Sc4InBN6 in P3m1
functional: GGA-PBEsol
hole mass (harmonic mean over directions): 0.628 m_e

ordered Sn0.25Ge0.75O2 in No. 3, +1% uniaxial strain along [001]
functional: GGA-PBEsol
remark: doubtful
hole mass (harmonic mean over directions): 2.039 m_e

ScSbSe2Te, two-dimensional crystal
functional: GLLB-SC
hole mass (harmonic mean over directions): 0.451 m_e

HfZrMo2O8 in P2/m
functional: GGA-PBEsol
remark: doubtful
hole mass (harmonic mean over directions): 1.275 m_e